Computed values

## c-Si, substitutional boron impurity adjacent to interstitial silicon, charge 0, spin 1/2, about Cs symmetry, nucleus: Si with 1 B at 1.98 Å and 3 Si at 2.36 to 2.53 Å, part of the defect, 1.98 Å from the atom with the most spin
HSE06 results
remark: this charge is never the stable one
Voronoi spin population of the atom: 0.049 electrons
integrated s spin density inside the atomic PAW sphere: 0.004 electrons
Np↑ − Np↓ in the atom's PAW sphere: 0.023 electrons
d-orbital spin population in the atom's PAW sphere: 0.009 electrons

## alpha-quartz SiO2 (space group No. 154), fluorine dopant on an oxygen site adjacent to a hydrogen interstitial, charge -1, spin 1/2, about C1 symmetry, nucleus: Si with 1 H at 1.63 Å, 3 O at 1.67 to 1.71 Å, 1 F at 1.68 Å and 1 Si at 2.58 Å, 2.58 Å from the atom with the most spin
DD-PBE0 on HSE06 geometries results
remark: this charge is never the stable one
Voronoi spin population of the atom: 0.110 electrons

## 4H-SiC, manganese dopant on a silicon site, 4H polytype, charge -1, spin 2, on the quasi-cubic site of Si, about Cs symmetry, nucleus: Si with 4 C at 1.87 to 1.90 Å, 3.05 Å from the atom with the most spin
DD-PBE0 on HSE06 geometries results
Voronoi spin population of the atom: 0.005 electrons

## beta-Si3N4 (space group No. 176), iron interstitial, charge +2, spin 2, about Ci symmetry, nucleus: Si with 4 N at 1.72 to 1.78 Å, 3.47 Å from the atom with the most spin, mean of 2 alike, the 2nd highest in isotropic coupling's size of 3 such
DD-PBE0 on HSE06 geometries results
Voronoi spin population of the atom: 0.002 electrons

## monoclinic HfO2 (space group P21/c), F on O's site next to a vacancy of O, charge 0, spin 1/2, on the O site with 4 Hf at a mean 2.20 Å and the O site with 3 Hf at a mean 2.08 Å, about C1 symmetry, nucleus: Hf with 6 O at 2.03 to 2.28 Å, 3.28 Å from the atom with the most spin
PBEsol on HSE06 geometries results
Voronoi spin population of the atom: 0.081 electrons